Simulation summary

| Formula | Functional | N-H bond length in the transition state (breaking bond) [Å] | Rigid-slab imaginary frequency at the first-order saddle point, given as a positive number [1/cm] | Q_ads^TS (Bader, net) [e] | Zero-point vibrational energy correction to the forward reaction barrier [eV] |
|---|---|---|---|---|---|
| the reaction Mo(NH2)Br4* → Mo(NH)Br4* + H* on Mo/N-terminated β-Mo2N(001) | rev-vdW-DF2 | 1.38 | 1288 | -1.32 | -0.21 |